With HSE06 hybrid DFT, we obtain for Sc3Bi2Se (space group Immm) (on the lattice of Sc3Sb2Se) a density of states within about 0.2 eV of the Fermi level of 0.313 states/eV per atom.
Calculations on TaZn (space group P4/mmm) with DFT (PBEsol) (remark: without LO-TO splitting) yield a top optical phonon of 235 cm⁻¹.